DFT results

Formula & Case & Functional & Remark & Result \\
\hline
Si at the (11-21)[1-100] symmetric tilt grain boundary in hcp Ru & substituting for Ru, 2.39 solute atoms per nm² & PBEsol + Landauer transport & the same calculation in r2SCAN missed its lab check on pure metals' clean boundaries; the solute changed the boundary's structure; may not be converged & solute-induced increase in specific grain boundary resistance 0.151 fΩ m²; specific resistance 0.548 fΩ m²; mean electron reflectivity 46.1 %; Landauer G/A 0.8410 ×10¹⁵ S/m² \\
interstitial oxygen in the asymmetric Σ75 52.2° grain boundary (3 -4 0)/(2 -11 10) of body-centred cubic molybdenum & site ranked 3 of 142 from the most stable by a learned potential, 0.67 solute atoms per nm² & LAK + Landauer transport & the same calculation in r2SCAN missed its lab check on pure metals' clean boundaries & solute-induced increase in specific grain boundary resistance 0.024 fΩ m²; specific resistance 1.02 fΩ m²; mean probability of electron backscattering into the (3 -4 0) grain for incidence from that grain 54.1 %; mean probability of electron backscattering into the (2 -11 10) grain for incidence from that grain 53.4 %; Landauer G/A 0.5256 ×10¹⁵ S/m² \\
Co at the symmetric Σ3 (111)[1-10] tilt GB in body-centered cubic W & interstitial, 1.44 solute atoms per nm² & r2SCAN + Landauer transport & this method missed its lab check on pure metals' clean boundaries; may not be converged & solute-induced increase in specific grain boundary resistance -0.28 fΩ m²; specific resistance 1.19 fΩ m²; mean electron reflectivity 50.2 %; Landauer G/A 0.4207 ×10¹⁵ S/m² \\
silicon at the symmetric [1-10] tilt boundary Σ3 (112) of fcc iridium & substituting for Ir, 2.76 solute atoms per nm² & r2SCAN + Landauer transport & this method missed its lab check on pure metals' clean boundaries; may not be converged & solute-induced increase in specific grain boundary resistance 0.135 fΩ m²; specific resistance 0.710 fΩ m²; mean electron reflectivity 58.6 %; Landauer G/A 0.8263 ×10¹⁵ S/m² \\